Q: What does MS2 give for SnGa3Co4 in P4/mmm, #123 (uniaxially strained by -1.5% along [100])?
A: The DOS near EF (about ±0.2 eV) is 0.428 states/eV per atom.

Task: estimate the optB88-vdW result for Sn3Mg3Se2Te4 in C2/m, #12 (remark: doubtful: it includes the strain energy of another functional's geometry).
Answer: enthalpy of formation -0.71 eV per atom

Q: What does HSE12 give for rock-salt HgSe (I4/mmm symmetry prior to optimization) (remark: doubtful: it includes the strain energy of another functional's geometry)?
A: The ΔE relative to the B1 phase is -0.020 meV per atom.

Task: estimate the PET-MAD-S 1.6 (machine-learned potential) result for AlBi2S4I in C2/m, #12 ((001) biaxial strain, ε = -2%).
Answer: ΔE vs. the undeformed cell 5.459 meV per atom and mean in-plane normal stress in the tension-positive convention -1.717 GPa

Q: What does PBEsol give for CoPu2 in P-62m, #189 ((0001) biaxial strain, ε = +1.2%)?
A: The DOS near EF (about ±0.2 eV) is 3.477 states/eV per atom, the near-EF spin polarization is 70.50 %, the largest atomic spin magnetic moment is 4.784 Bohr magnetons, the ΔE vs. the undeformed cell is 0.993 meV per atom and the mean in-plane normal stress in the tension-positive convention is 0.469 GPa.

Task: estimate the PBEsol result for a 2D slab of Ti2SSe3 (fixed Sn2SSe3 cell) (remark: doubtful: the cells may differ in a second way, such as a distortion that only some of them made, so their differences needn't come from the stated change).
Answer: EA 5.36 eV

Task: estimate the r2SCAN result for Ta2SiC in P63/mmc, #194 (fixed Zr2SiC cell).
Answer: DOS near EF (about ±0.2 eV) 0.381 states/eV per atom

Q: What does SevenNet-0 (machine-learned potential) give for W2Ru3IrCo2 in Pmm2?
A: The enthalpy of formation is -0.10 eV per atom.